CuAu6In (space group P4/mmm) | r²SCAN | interband imaginary permittivity ε″ at 3 eV 10 | interband imaginary permittivity ε″ at 5 eV 5.0